single gas-phase pair of neutral O and Ga atoms, lowest potential curve found, separated-atom asymptote set to zero; scalar-relativistic r²SCAN (remark: not checked against measurements); interaction energy (0.4 Å apart) 954.7 eV; interaction energy (0.45 Å apart) 670.7 eV; interaction energy (0.5 Å apart) 482.4 eV; interaction energy (0.6 Å apart) 266.0 eV; interaction energy (0.7 Å apart) 156.1 eV; interaction energy (0.8 Å apart) 94.07 eV
single gas-phase pair of neutral Mg and Cd atoms, lowest potential curve found, separated-atom asymptote set to zero; scalar-relativistic MP2 (remark: not checked against measurements); interaction energy (1.1 Å apart) 66.46 eV; interaction energy (1.2 Å apart) 43.58 eV; interaction energy (1.3 Å apart) 29.38 eV; interaction energy (1.4 Å apart) 20.37 eV; interaction energy (1.5 Å apart) 14.50 eV; interaction energy (1.6 Å apart) 10.44 eV
single gas-phase pair of neutral Cl and Ar atoms, lowest potential curve found, separated-atom asymptote set to zero; scalar-relativistic r²SCAN (remark: not checked against measurements); interaction energy (0.15 Å apart) 10762.5 eV; interaction energy (0.2 Å apart) 6182.5 eV; interaction energy (0.25 Å apart) 3929.6 eV; interaction energy (0.3 Å apart) 2722.0 eV; interaction energy (0.35 Å apart) 1895.5 eV; interaction energy (0.4 Å apart) 1345.0 eV
single gas-phase pair of neutral S and Ru atoms, lowest potential curve found, separated-atom asymptote set to zero; scalar-relativistic ωB97M-V (remark: not checked against measurements); interaction energy (0.6 Å apart) 739.2 eV; interaction energy (0.7 Å apart) 449.0 eV; interaction energy (0.8 Å apart) 278.3 eV; interaction energy (0.9 Å apart) 168.5 eV; interaction energy (1 Å apart) 101.1 eV; interaction energy (1.1 Å apart) 61.03 eV
Mo + Mo system (two neutral atoms in free space), lowest potential curve found, separated-atom asymptote set to zero; scalar-relativistic CCSD(T) (remark: not checked against measurements; less sure, as one determinant describes the pair poorly); interaction energy (1 Å apart) 178.1 eV; interaction energy (1.1 Å apart) 104.2 eV; interaction energy (1.2 Å apart) 60.04 eV; interaction energy (1.3 Å apart) 33.10 eV; interaction energy (1.4 Å apart) 16.67 eV; interaction energy (1.5 Å apart) 6.895 eV
single gas-phase pair of neutral Ru and Xe atoms, lowest potential curve found, separated-atom asymptote set to zero; scalar-relativistic MP2 (remark: not checked against measurements); interaction energy (0.35 Å apart) 8933.8 eV; interaction energy (0.4 Å apart) 6172.8 eV; interaction energy (0.45 Å apart) 4464.1 eV; interaction energy (0.5 Å apart) 3321.3 eV; interaction energy (0.6 Å apart) 1895.5 eV; interaction energy (0.8 Å apart) 662.9 eV
single gas-phase pair of neutral W and Tl atoms, lowest potential curve found, separated-atom asymptote set to zero; scalar-relativistic ωB97M-V (remark: not checked against measurements; lacks spin-orbit coupling, which matters here); interaction energy (2 Å apart) 4.768 eV; interaction energy (2.2 Å apart) 0.972 eV; interaction energy (2.4 Å apart) -0.791 eV; interaction energy (2.6 Å apart) -1.524 eV
an isolated pair of neutral Ca and Os atoms, lowest electronic state found, relative to the separate atoms; scalar-relativistic r²SCAN (remark: not checked against measurements); interaction energy (0.3 Å apart) 8651.4 eV; interaction energy (0.35 Å apart) 5789.5 eV; interaction energy (0.4 Å apart) 3979.7 eV; interaction energy (0.45 Å apart) 2792.6 eV; interaction energy (0.5 Å apart) 2008.6 eV; interaction energy (0.6 Å apart) 1110.0 eV
single gas-phase pair of neutral Mg and Sn atoms, lowest potential curve found, separated-atom asymptote set to zero; scalar-relativistic CCSD(T) (remark: not checked against measurements); interaction energy (0.5 Å apart) 1145.3 eV; interaction energy (0.6 Å apart) 660.1 eV; interaction energy (0.7 Å apart) 409.7 eV; interaction energy (0.9 Å apart) 165.9 eV; interaction energy (1 Å apart) 104.9 eV; interaction energy (1.1 Å apart) 67.89 eV
single gas-phase pair of neutral C and Pd atoms, lowest potential curve found, separated-atom asymptote set to zero; scalar-relativistic CCSD(T) (remark: not checked against measurements); interaction energy (1 Å apart) 29.09 eV; interaction energy (1.1 Å apart) 14.87 eV; interaction energy (1.2 Å apart) 6.542 eV; interaction energy (1.3 Å apart) 1.626 eV; interaction energy (1.4 Å apart) -1.224 eV; interaction energy (1.5 Å apart) -2.781 eV
single gas-phase pair of neutral Li and B atoms, lowest potential curve found, separated-atom asymptote set to zero; scalar-relativistic r²SCAN (remark: not checked against measurements); interaction energy (0.6 Å apart) 35.33 eV; interaction energy (0.7 Å apart) 22.77 eV; interaction energy (0.8 Å apart) 15.61 eV; interaction energy (0.9 Å apart) 11.03 eV; interaction energy (1 Å apart) 7.771 eV; interaction energy (1.1 Å apart) 5.306 eV
single gas-phase pair of neutral Hf and Au atoms, lowest potential curve found, separated-atom asymptote set to zero; scalar-relativistic LDA (remark: not checked against measurements); interaction energy (1 Å apart) 293.9 eV
single gas-phase pair of neutral Mn and Xe atoms, lowest potential curve found, separated-atom asymptote set to zero; scalar-relativistic Hartree-Fock (remark: not checked against measurements); interaction energy (2.2 Å apart) 4.016 eV; interaction energy (2.4 Å apart) 2.500 eV; interaction energy (2.6 Å apart) 1.629 eV; interaction energy (2.8 Å apart) 1.094 eV; interaction energy (3 Å apart) 0.747 eV; interaction energy (3.25 Å apart) 0.465 eV
an isolated pair of neutral Na and Cu atoms, lowest electronic state found, relative to the separate atoms; scalar-relativistic CCSD(T) (remark: not checked against measurements); interaction energy (0.45 Å apart) 854.7 eV; interaction energy (0.5 Å apart) 626.3 eV; interaction energy (0.6 Å apart) 358.1 eV; interaction energy (0.7 Å apart) 217.9 eV; interaction energy (0.8 Å apart) 135.2 eV; interaction energy (0.9 Å apart) 81.89 eV
an isolated pair of neutral F and Sc atoms, lowest electronic state found, relative to the separate atoms; scalar-relativistic MP2 (remark: not checked against measurements); interaction energy (1.5 Å apart) -4.710 eV
single gas-phase pair of neutral Li and Tl atoms, lowest potential curve found, separated-atom asymptote set to zero; scalar-relativistic ωB97M-V (remark: not checked against measurements; lacks spin-orbit coupling, which matters here); interaction energy (2.2 Å apart) -0.081 eV; interaction energy (2.4 Å apart) -0.540 eV